compound	space group	lab value	theory	formation energy per atom [eV/atom]
tetragonal CuFeO₂	P4₂/mmc, No. 131	CuFeO2 (R-3m): formation enthalpy = -512.9 kJ/mol (298 K)	r2SCAN+U	-1.16